Calculated properties

crystal; system; functional; remark; result
chlorine substituting for oxygen in amorphous InGaZnO4 generated with a cooling rate of 270 K/ps; at an O site originally bonded to Zn at 1.89 Å, Zn at 1.95 Å, Zn at 2.10 Å, In at 2.17 Å; DD-PBE0; "a learned potential made the glass; not checked against measurements; one site in one model; includes a lasting rearrangement of the glass"; "reaction energy of filling the O vacancy (negative if favourable) (from ½Cl2, charge 0 when empty and +1 when filled, Fermi level at the conduction band minimum) -2.16 eV; reaction energy of filling the O vacancy (negative if favourable) (from ½Cl2, charge +2 when empty and +1 when filled, Fermi level at the conduction band minimum) -3.54 eV"
N_O defect in a-In-Ga-Zn-O with a cation ratio of In:Ga:Zn = 1:3:2; mean over sites; HISS; "a learned potential made the glass; not checked against measurements, and a related check on crystals missed"; "reaction energy of filling the O vacancy (negative if favourable) (from ½N2, charge 0 when empty and -1 when filled, Fermi level at the conduction band minimum) -0.63 eV; reaction energy of filling the O vacancy (negative if favourable) (from ½N2, charge +2 when empty and -1 when filled, Fermi level at the conduction band minimum) -2.22 eV"
N on O's site in amorphous In-Zn oxide (In:Zn = 1:1); at an O site originally bonded to Zn at 1.95 Å, In at 2.05 Å, In at 2.11 Å; HSE06 (relaxed in HSE06); "a learned potential made the glass; not checked against measurements, and a related check on crystals missed; one site in one model"; "reaction energy of filling the O vacancy (negative if favourable) (from ½N2, charge 0 when empty and -1 when filled, Fermi level at the conduction band minimum) 0.96 eV; reaction energy of filling the O vacancy (negative if favourable) (from ½N2, charge +2 when empty and -1 when filled, Fermi level at the conduction band minimum) 0.93 eV"
substitutional Cl on the O site in amorphous In-Ga-O (In:Ga = 1:5); at an O site originally bonded to Ga at 1.87 Å, Ga at 1.91 Å, Ga at 1.92 Å; HSE06; "a learned potential made the glass; not checked against measurements; one site in one model"; "reaction energy of filling the O vacancy (negative if favourable) (from ½Cl2, charge 0 when empty and +1 when filled, Fermi level at the conduction band minimum) -1.44 eV; reaction energy of filling the O vacancy (negative if favourable) (from ½Cl2, charge +2 when empty and +1 when filled, Fermi level at the conduction band minimum) -1.14 eV"
N on O's site in amorphous In2O3; at an O site originally bonded to In at 2.07 Å, In at 2.08 Å, In at 2.14 Å; HSE06; "a learned potential made the glass; not checked against measurements, and a related check on crystals missed; one site in one model"; "reaction energy of filling the O vacancy (negative if favourable) (from ½N2, charge 0 when empty and -1 when filled, Fermi level at the conduction band minimum) 1.53 eV; reaction energy of filling the O vacancy (negative if favourable) (from ½N2, charge +2 when empty and -1 when filled, Fermi level at the conduction band minimum) 2.61 eV"
F on O's site in amorphous In-Ga-Zn oxide (In:Ga:Zn = 1:1:4); at an O site originally bonded to Zn at 1.87 Å, Zn at 1.92 Å, Zn at 1.93 Å, In at 2.24 Å; HSE06; "a learned potential made the glass; not checked against measurements; one site in one model"; "reaction energy of filling the O vacancy (negative if favourable) (from ½F2, charge 0 when empty and +1 when filled, Fermi level at the conduction band minimum) -3.66 eV; reaction energy of filling the O vacancy (negative if favourable) (from ½F2, charge +2 when empty and +1 when filled, Fermi level at the conduction band minimum) -4.63 eV"
N_O defect in a-In-Ga-Zn-O with a cation ratio of In:Ga:Zn = 10:1:1; at an O site originally bonded to Ga at 1.84 Å, In at 2.04 Å, In at 2.14 Å; HSE06; "a learned potential made the glass; not checked against measurements, and a related check on crystals missed; one site in one model"; "reaction energy of filling the O vacancy (negative if favourable) (from ½N2, charge 0 when empty and -1 when filled, Fermi level at the conduction band minimum) 1.00 eV; reaction energy of filling the O vacancy (negative if favourable) (from ½N2, charge +2 when empty and -1 when filled, Fermi level at the conduction band minimum) 1.12 eV"
F_O defect in a-In-Ga-Zn-O with a cation ratio of In:Ga:Zn = 4:2:3; at an O site originally bonded to In at 2.07 Å, In at 2.10 Å, In at 2.17 Å; HSE06 (relaxed in HSE06); "a learned potential made the glass; not checked against measurements; one site in one model"; "reaction energy of filling the O vacancy (negative if favourable) (from ½F2, charge 0 when empty and +1 when filled, Fermi level at the conduction band minimum) -4.21 eV; reaction energy of filling the O vacancy (negative if favourable) (from ½F2, charge +2 when empty and +1 when filled, Fermi level at the conduction band minimum) -4.10 eV"
substitutional Cl on the O site in amorphous In-Ga-O (In:Ga = 3:1); at an O site originally bonded to In at 2.06 Å, In at 2.07 Å, In at 2.10 Å; DD-PBE0; "a learned potential made the glass; not checked against measurements; one site in one model"; "reaction energy of filling the O vacancy (negative if favourable) (from ½Cl2, charge 0 when empty and +1 when filled, Fermi level at the conduction band minimum) -1.57 eV; reaction energy of filling the O vacancy (negative if favourable) (from ½Cl2, charge +2 when empty and +1 when filled, Fermi level at the conduction band minimum) -1.54 eV"
substitutional F on the O site in amorphous In-Zn-O (In:Zn = 2:1); at an O site originally bonded to In at 2.09 Å, In at 2.22 Å, In at 2.25 Å, Zn at 2.47 Å; HISS; "a learned potential made the glass; not checked against measurements; one site in one model; includes a lasting rearrangement of the glass"; "reaction energy of filling the O vacancy (negative if favourable) (from ½F2, charge 0 when empty and +1 when filled, Fermi level at the conduction band minimum) -4.39 eV; reaction energy of filling the O vacancy (negative if favourable) (from ½F2, charge +2 when empty and +1 when filled, Fermi level at the conduction band minimum) -3.39 eV"
Cl_O defect in a-In-Ga-Zn-O with a cation ratio of In:Ga:Zn = 2:1:1; at an O site originally bonded to Zn at 1.94 Å, In at 2.12 Å, In at 2.14 Å, In at 2.19 Å; HISS; "a learned potential made the glass; not checked against measurements; one site in one model; includes a lasting rearrangement of the glass"; "reaction energy of filling the O vacancy (negative if favourable) (from ½Cl2, charge 0 when empty and +1 when filled, Fermi level at the conduction band minimum) -1.60 eV; reaction energy of filling the O vacancy (negative if favourable) (from ½Cl2, charge +2 when empty and +1 when filled, Fermi level at the conduction band minimum) -2.56 eV"
Cl_O defect in a-In-Ga-Zn-O with a cation ratio of In:Ga:Zn = 5:1:6; at an O site originally bonded to Zn at 1.91 Å, Zn at 1.93 Å, Zn at 1.94 Å, Zn at 1.98 Å; HISS; "a learned potential made the glass; not checked against measurements; one site in one model"; "reaction energy of filling the O vacancy (negative if favourable) (from ½Cl2, charge 0 when empty and +1 when filled, Fermi level at the conduction band minimum) -1.71 eV; reaction energy of filling the O vacancy (negative if favourable) (from ½Cl2, charge +2 when empty and +1 when filled, Fermi level at the conduction band minimum) -2.75 eV"
substitutional Cl on the O site in amorphous In-Zn-O (In:Zn = 1:5); at an O site originally bonded to Zn at 2.00 Å, Zn at 2.11 Å, In at 2.15 Å, In at 2.21 Å; HSE06 (relaxed in HSE06); "a learned potential made the glass; not checked against measurements; one site in one model"; "reaction energy of filling the O vacancy (negative if favourable) (from ½Cl2, charge 0 when empty and +1 when filled, Fermi level at the conduction band minimum) -1.97 eV; reaction energy of filling the O vacancy (negative if favourable) (from ½Cl2, charge +2 when empty and +1 when filled, Fermi level at the conduction band minimum) -1.61 eV"
F_O defect in a-In-Ga-Zn-O with a cation ratio of In:Ga:Zn = 1:2:1; at an O site originally bonded to Zn at 1.93 Å, Zn at 1.94 Å, Zn at 2.01 Å, Ga at 2.02 Å; HSE06 (relaxed in HSE06); "a learned potential made the glass; not checked against measurements; one site in one model"; "reaction energy of filling the O vacancy (negative if favourable) (from ½F2, charge 0 when empty and +1 when filled, Fermi level at the conduction band minimum) -4.59 eV; reaction energy of filling the O vacancy (negative if favourable) (from ½F2, charge +2 when empty and +1 when filled, Fermi level at the conduction band minimum) -4.44 eV"
substitutional N on the O site in amorphous Ga-Zn-O (Ga:Zn = 1:2); at an O site originally bonded to Zn at 1.96 Å, Zn at 1.97 Å, Zn at 1.99 Å, Zn at 2.00 Å; HSE06; "a learned potential made the glass; not checked against measurements, and a related check on crystals missed; one site in one model"; "reaction energy of filling the O vacancy (negative if favourable) (from ½N2, charge 0 when empty and -1 when filled, Fermi level at the conduction band minimum) 0.09 eV; reaction energy of filling the O vacancy (negative if favourable) (from ½N2, charge +2 when empty and -1 when filled, Fermi level at the conduction band minimum) -0.80 eV"
F on O's site in amorphous Ga-Zn oxide (Ga:Zn = 1:1); at an O site originally bonded to Ga at 1.83 Å, Ga at 1.84 Å, Zn at 1.98 Å; DD-PBE0; "a learned potential made the glass; not checked against measurements; one site in one model"; "reaction energy of filling the O vacancy (negative if favourable) (from ½F2, charge 0 when empty and +1 when filled, Fermi level at the conduction band minimum) -3.18 eV; reaction energy of filling the O vacancy (negative if favourable) (from ½F2, charge +2 when empty and +1 when filled, Fermi level at the conduction band minimum) -6.21 eV"
substitutional F on the O site in amorphous In-Ga-O (In:Ga = 1:1); at an O site originally bonded to Ga at 1.88 Å, Ga at 1.93 Å, In at 2.17 Å; HSE06; "a learned potential made the glass; not checked against measurements; one site in one model; includes a lasting rearrangement of the glass"; "reaction energy of filling the O vacancy (negative if favourable) (from ½F2, charge 0 when empty and +1 when filled, Fermi level at the conduction band minimum) -4.98 eV; reaction energy of filling the O vacancy (negative if favourable) (from ½F2, charge +2 when empty and +1 when filled, Fermi level at the conduction band minimum) -4.26 eV"
substitutional N on the O site in amorphous In-Zn-O (In:Zn = 1:3); at an O site originally bonded to Zn at 2.02 Å, In at 2.11 Å, In at 2.11 Å, In at 2.45 Å; HSE06 (relaxed in HSE06); "a learned potential made the glass; not checked against measurements, and a related check on crystals missed; one site in one model"; "reaction energy of filling the O vacancy (negative if favourable) (from ½N2, charge 0 when empty and -1 when filled, Fermi level at the conduction band minimum) 0.87 eV; reaction energy of filling the O vacancy (negative if favourable) (from ½N2, charge +2 when empty and -1 when filled, Fermi level at the conduction band minimum) 1.74 eV"
Cl_O defect in a-In-Ga-Zn-O with a cation ratio of In:Ga:Zn = 3:2:1; at an O site originally bonded to Ga at 1.97 Å, In at 2.12 Å, In at 2.19 Å, In at 2.22 Å; HSE06 (relaxed in HSE06); "a learned potential made the glass; not checked against measurements; one site in one model"; "reaction energy of filling the O vacancy (negative if favourable) (from ½Cl2, charge 0 when empty and +1 when filled, Fermi level at the conduction band minimum) -1.55 eV; reaction energy of filling the O vacancy (negative if favourable) (from ½Cl2, charge +2 when empty and +1 when filled, Fermi level at the conduction band minimum) -1.50 eV"
substitutional Cl on the O site in amorphous In-Zn-O (In:Zn = 1:2); at an O site originally bonded to Zn at 1.92 Å, Zn at 1.99 Å, Zn at 2.08 Å, In at 2.10 Å; HSE06 (relaxed in HSE06); "a learned potential made the glass; not checked against measurements; one site in one model"; "reaction energy of filling the O vacancy (negative if favourable) (from ½Cl2, charge 0 when empty and +1 when filled, Fermi level at the conduction band minimum) -1.33 eV; reaction energy of filling the O vacancy (negative if favourable) (from ½Cl2, charge +2 when empty and +1 when filled, Fermi level at the conduction band minimum) -1.09 eV"
N on O's site in amorphous Ga-Zn oxide (Ga:Zn = 1:5); at an O site originally bonded to Zn at 1.82 Å, Zn at 2.05 Å, Zn at 2.12 Å, Zn at 2.18 Å; r²SCAN; "a learned potential made the glass; not checked against measurements, and a related check on crystals missed; one site in one model"; "reaction energy of filling the O vacancy (negative if favourable) (from ½N2, charge 0 when empty and -1 when filled, Fermi level at the conduction band minimum) 0.37 eV; reaction energy of filling the O vacancy (negative if favourable) (from ½N2, charge +2 when empty and -1 when filled, Fermi level at the conduction band minimum) 0.43 eV"
Cl on O's site in amorphous In-Ga-Zn oxide (In:Ga:Zn = 2:1:2); mean over sites; HISS; "a learned potential made the glass; not checked against measurements"; "reaction energy of filling the O vacancy (negative if favourable) (from ½Cl2, charge 0 when empty and +1 when filled, Fermi level at the conduction band minimum) -1.61 eV; reaction energy of filling the O vacancy (negative if favourable) (from ½Cl2, charge +2 when empty and +1 when filled, Fermi level at the conduction band minimum) -2.45 eV"
Cl_O defect in a-In-Ga-Zn-O with a cation ratio of In:Ga:Zn = 1:1:2; at an O site originally bonded to Zn at 1.94 Å, Zn at 2.00 Å, In at 2.12 Å, Ga at 2.14 Å; r²SCAN; "a learned potential made the glass; not checked against measurements; one site in one model"; "reaction energy of filling the O vacancy (negative if favourable) (from ½Cl2, charge 0 when empty and +1 when filled, Fermi level at the conduction band minimum) -1.84 eV; reaction energy of filling the O vacancy (negative if favourable) (from ½Cl2, charge +2 when empty and +1 when filled, Fermi level at the conduction band minimum) -2.50 eV"
N on O's site in amorphous Ga-Zn oxide (Ga:Zn = 5:1); at an O site originally bonded to Ga at 1.84 Å, Ga at 1.86 Å, Zn at 2.03 Å; r²SCAN; "a learned potential made the glass; not checked against measurements, and a related check on crystals missed; one site in one model"; "reaction energy of filling the O vacancy (negative if favourable) (from ½N2, charge 0 when empty and -1 when filled, Fermi level at the conduction band minimum) -0.59 eV; reaction energy of filling the O vacancy (negative if favourable) (from ½N2, charge +2 when empty and -1 when filled, Fermi level at the conduction band minimum) -1.81 eV"